DFT results

[LDA] ordered Ga0.5Al0.5P in R3m, #160, -4.5% biaxial strain in the (0001) plane: volume = 18.9 Å^3/atom
[PBE+D3(BJ)] ordered ScCl1.5Br1.5 in R3, #146: a-axis length = 6.513 angstrom, cell length c = 18.26 angstrom, theoretical density = 3.237 g cm⁻³, nearest-neighbor distance averaged over all atoms = 2.551 angstrom
[MACE-MPA-0 (machine-learned potential)] nickel germanide (NiGe) in F-43m, #216: energy difference ΔE with respect to the Pnma phase = 596.3 meV/atom
[Stillinger-Weber (force field)] Zn2SSe in P-4m2: energy difference ΔE with respect to the Pmn21 phase = -0.060 meV/atom
[LDA] ordered Si0.5Ge0.4Sn0.1 in R3m, #160, at 2 GPa: volume = 21.6 Å^3/atom
[GFN1-xTB (tight binding)] niobium tungsten sulfide NbWS4 in Cm, #8, +5.4% shear strain between [001] and [010]: calculated bandgap = 0.00 eV
[r²SCAN] SrPbZr2O6 in P4/mmm: volume = 14.3 Å^3/atom
[PBEsol] SnZnSeTe in Pm, -1% biaxial strain in the (001) plane: calculated bandgap = 0.00 eV
[SevenNet-0 (machine-learned potential)] GeSi5 in P2/m, #10, at 1 GPa: lowest zone-center optical phonon frequency (negative if imaginary) = 89.30 1/cm
[PBEsol] calcium barium hafnium oxide CaBaHf2O6 in Amm2, #38: calculated bandgap = 3.73 eV
[SevenNet-l3i5 (machine-learned potential)] KIn2Cl3 in Immm: volume = 34.2 Å^3/atom
[PBE] strontium hafnium titanium oxide Sr2HfTiO6 in Pmm2, #25, +3% biaxial strain in the (010) plane, other dimensions held (remark: doubtful): CBM effective mass = 1.22 m_0